DFT results

lithium zinc cadmium phosphide (Li2ZnCdP2) [P-4m2, no. 115] / r2SCAN+D3(BJ) (remark: doubtful: it includes the strain energy of another functional's geometry) / mixing energy relative to LiZnP and LiCdP in the F-43m structure: 12.03 meV atom⁻¹